Computed values

crystal; space group; system; theory; remark; energy relative to the ferromagnetically initialized state [meV per Mn atom]
BaMnNiAs2; I-4m2; spins up-up-down; GGA-PBEsol; doubtful; 17.77
Y3Ni2MnAl3; P-62m; spins up-up-down; WC; doubtful; -16.30
Mn3Pt; Pm-3n; spins 120° order; DFT-LDA; doubtful; -5.730
MnAl; P4/mmm; spins 120° spiral; r²SCAN; doubtful; 72.68
Ge2MnSe4; C2/m; spins up-up-down; LDA (VWN); doubtful; 10.88
MnCoSn2; P6/mmm; spins up-up-down; DFT-LDA; doubtful; 95.58
PbMnWO6; P312; spins up-down-up-down; HSE; doubtful: the k-mesh, or the interpolation on it, may be too coarse; -1.931
TaMnRhPt; Pmmm; spins 120° spiral; DFT-LDA; doubtful; 55.54
MnPdSb4; P2/m; spins up-up-down-down; WC; doubtful: it includes the strain energy of another functional's geometry; 9.767
MnSb4Se7; C2/m; spins up-up-down; DFT-LDA; doubtful; -15.42
Ti2Mn2Ir2GaSi; C222; spins up-up-down; HSE; doubtful: it includes the strain energy of another functional's geometry; -75.01
MnAlGe; Pmmn; spins up-up-down-down; HSE; doubtful: it includes the strain energy of another functional's geometry; 9.553
LaPdMnGe2; I-4m2; spins up-up-down; r²SCAN; doubtful; 38.18
CuMn2Se4; Fd-3m; spins up-up-down-down; r²SCAN; doubtful; 73.38
CMn2; C2/m; spins up-up-down-down; AM05; doubtful: it includes the strain energy of another functional's geometry; 19.74
MnRu2As; P4/mmm; spins 120° spiral; GGA-PBEsol; doubtful; 57.97